When LuRhPt (Imma) is calculated with r2SCAN+SOC, the formation energy from the elements is -0.98 eV per atom.